Computed values

SnSi3Ge4 (Cm); r2SCAN+SOC; electronic DOS in a window of about ±0.4 eV centered on the Fermi energy 0.057 states/eV per atom
magnesium aluminium oxide (R3m); r2SCAN+rVV10; theoretical largest energy gap near the Fermi level 5.361 eV; theoretical E_gap (HOMO-LUMO) 5.361 eV